Computed values

Crystal & Case & Functional & Remark & Stable charge with the Fermi level at the VBM of amorphous InGaZn4O7 [e] & Stable charge with the Fermi level at the CBM of amorphous InGaZn4O7 [e] \\
\hline
a Zn vacancy with added 2 H near the interface of amorphous HfO2 on amorphous InGaZn4O7 & 2.2 Å into the amorphous InGaZn4O7 from interface 1 & HISS & one site in one model; shallow levels aren't counted; the passivant doesn't stay bonded at the defect; the defect moves or rebonds away from this site; includes a wider rearrangement of the stack & 4 & 0.00 \\
silicon substituting for zinc together with added hydrogen near the amorphous Al$_{2}$O$_{3}$/amorphous InGaZn$_{4}$O$_{7}$ interface & 2.6 angstroms inside the InGaZn$_{4}$O$_{7}$ (amorphous) from interface 1 & TASK & one site in one model; shallow levels aren't counted; includes a wider rearrangement of the stack & 3 & 1 \\